- Zn2CaGeSi [I-4m2]: LDA (remark: without LO-TO splitting) highest zone-center phonon 258 cm-1
- InAgTi2 [P4/mmm]: GGA-PBEsol density 7.601 g/cm³, mean distance to the nearest neighbour 2.863 Å, lattice constant a 4.049 Å, lattice constant c 4.242 Å, mean distance from the Ag site to its 12 nearest neighbours 2.909 Å
- AuNa3O [Pm-3m], +1% biaxial strain in the (001) plane: GGA-PBEsol (remark: without LO-TO splitting) highest zone-center phonon 382 cm-1
- COS [R3m]: HSE06+D3 lowest optical phonon at the zone centre (negative if imaginary) 88.78 cm⁻¹
- BaInBO3F2 [P63/m]: PET-MAD-S 1.6+D3(BJ) (machine-learned potential) shear modulus (Hill average) 36.45 GPa, Young's modulus (Hill average) 94.02 GPa, elastic constant C11 145.9 GPa, elastic constant C12 83.86 GPa, elastic constant C13 34.09 GPa, elastic constant C33 103.3 GPa
- SnHgNa2Cl6 [R3]: vdW-DF2 hole mass (harmonic mean over directions) 2.285 m_e
- AgYS2 [C2]: GGA-PBEsol hole mass (harmonic mean over directions) 0.588 m_e, shear modulus (Hill average) 27.36 GPa, Young's modulus (Hill average) 73.29 GPa, Poisson's ratio (Hill average) 0.339, longitudinal speed of sound in a polycrystal 4.696 km/s
- ordered AlAs0.25Sb0.75 [Amm2]: MS-PBEl volume 28.3 Å³/atom
- Mg2SrPAs [P3m1], on the lattice of CaMg2PAs: G0W0+BSE binding energy of the lowest direct exciton 0.218 eV, refractive index at 589 nm with excitons 3.096
- magnetite (Fe3O4) [Fd-3m], at 5 GPa: r²SCAN (remark: doubtful: the run may have ended in a false, metastable or unconverged electronic or spin state) largest spin moment on one atom 3.953 μB [experiment: Fe3O4 (Fd-3m) at ambient pressure: ordered moment = 3.82 μB (for Fe, A site, polarized neutron diffraction)]
- Ta2MnVPt4 [Cmmm]: rev-vdW-DF2 density of states within about 0.4 eV of the Fermi level 0.752 states/eV per atom, spin polarisation near the Fermi level -0.56 %, largest spin moment on one atom 2.731 μB
- YMoPb [P4/nmm], on the lattice of YMoGe: HSE06 lowest optical phonon at the zone centre (negative if imaginary) 66.55 cm⁻¹
- ordered Nb0.25Ta0.75 [Immm], at 8 GPa: r²SCAN (remark: without LO-TO splitting) highest zone-center phonon 206 cm-1
- Ru3IrSr8 [Pm-3m]: PET-OMat-S (machine-learned potential) elastic Debye temperature 179.3 K
- Mo3P [Pm-3n]: TM formation energy -0.22 eV/atom
- Ti2InAlC [P4/mmm]: r²SCAN volume 14.8 Å³/atom
- 2H-SiC, +2.4% uniaxial strain along [1-100]: HSE06 theoretical smallest direct gap 4.903 eV [experiment: unstrained SiC (3C, F-43m): smallest direct gap = 6.0 eV (298 K)]
- NbAlO4 [P2/c]: SCAN0 theoretical smallest direct gap 5.963 eV
- V4C3O [Cmmm]: r²SCAN electron-phonon coupling constant λ 0.593, electrons' mean free path at 300 K 3.680 nm
- Ga6P5Sb [P3m1]: HSE06 theoretical band gap 0.28 eV
- Ge2Sn4SiC [Amm2], +1.6% uniaxial strain along [100]: HISS theoretical band gap 0.00 eV
- YSi2 [P6/mmm], +1.2% shear strain between [0001] and [1-100]: vdW-DF-cx lowest optical phonon at the zone centre (negative if imaginary) 120.7 cm⁻¹
- Pt2Y2Te [P-6m2]: r²SCAN volume 25.8 Å³/atom
- MgZn2-type KNa2: GGA-PBEsol density 1.009 g/cm³, mean distance to the nearest neighbour 3.869 Å, lattice constant a 7.330 Å, lattice constant c 12.04 Å, mean distance from the K site to its 16 nearest neighbours 4.353 Å [experiment: a = 7.48, c = 12.27 Å (MgZn2 type (C14))]
- CdMg2Se2Te [Cmc21], -2% uniaxial strain along [100]: r²SCAN theoretical band gap 2.39 eV
- Sc3S2 [R-3m]: GGA-PBEsol lowest optical phonon at the zone centre (negative if imaginary) 134.1 cm⁻¹, resistivity from phonons at 300 K (in the basal plane) 108.2 μΩ cm, resistivity from phonons at 300 K (along c) 67.12 μΩ cm, electron-phonon coupling constant λ 0.396, electrons' mean free path at 300 K 2.501 nm
- Tl2Al2SSe3 [P3m1]: HSE06 theoretical smallest direct gap 1.900 eV
- Ga2ScMg [P4/mmm]: MS-B86bl (remark: doubtful) mean Fermi velocity 7.457 10⁵ m/s
- ordered TaW0.5Mo0.5 [Fm-3m]: OFR2 volume 16.5 Å³/atom
- In2ScGaN4 [Cmmm]: r²SCAN density 7.183 g/cm³, mean distance to the nearest neighbour 2.206 Å, lattice constant a 6.400 Å, lattice constant b 8.966 Å, lattice constant c 3.226 Å, mean distance from the Ga site to its 6 nearest neighbours 2.225 Å
- CdAg2GeS2Te2 [Fmm2]: PET-MAD-S 1.6 (machine-learned potential) volume 27.4 Å³/atom
- NiPtCo2Ru2 [P4/mmm]: r²SCAN+rVV10 theoretical band gap 0.00 eV